{"compound": "Mg₄Pd₃Pt₅Zr₄", "space_group": "No. 8", "method": "SevenNet-l3i5 (machine-learned potential)", "E_f [eV atom⁻¹]": -0.89}
{"compound": "FMoO₄P", "space_group": "No. 15", "method": "rMS-RPBEl", "remark": "doubtful: it includes the strain energy of another functional's geometry", "E_f [eV atom⁻¹]": -1.94}
{"compound": "Pt5S5Se3Te2", "space_group": "P3m1", "method": "rVV10", "N(E) within ~0.4 eV of E_F [states/eV per atom]": 0.310}
{"compound": "Br₆CoCs₂Sc", "space_group": "No. 164", "system": "neutral bromine monovacancy, 30-atom supercell", "method": "PBEsol", "net spin magnetization integrated over the cell [μ_B]": 5.002, "largest on-site spin moment [μ_B]": 1.861}
{"compound": "AgF₄K", "space_group": "No. 140", "system": "gold substituting for silver, substitution level 1/4", "method": "PBEsol", "calculated highest occupied to lowest unoccupied eigenvalue gap [eV]": 1.429}
{"compound": "CaInMg", "space_group": "No. 139", "system": "neutral interstitial oxygen, 30-atom supercell", "method": "LDA", "N(E) within ~0.4 eV of E_F [states/eV per atom]": 0.626}
{"compound": "GaIn₄Ti₅", "space_group": "No. 123", "system": "(110) slab, 8.3 Å thick", "method": "PBEsol", "E_surf [J/m²]": 1.46}
{"compound": "GeKNO", "space_group": "No. 29", "system": "(100) slab, 5.7 Å thick", "method": "HSE06", "E_surf [J/m²]": 0.82}
{"compound": "SbSiV", "space_group": "No. 129", "system": "(100) slab, 8.8 Å thick", "method": "r2SCAN+rVV10", "magnetization M [μB/atom]": 0.27}
{"compound": "Hf₃Mn₂S₈", "space_group": "No. 12", "method": "GAM", "volume [A^3/atom]": 22.3}
{"compound": "Br₂O₄Pb₂SnTe", "space_group": "No. 38", "method": "MS0", "remark": "doubtful: it includes the strain energy of another functional's geometry", "E_f [eV atom⁻¹]": -1.19}
{"compound": "Hf3Zr3PdSb2", "space_group": "P31m", "method": "HSEsol", "N(E) within ~0.4 eV of E_F [states/eV per atom]": 0.472}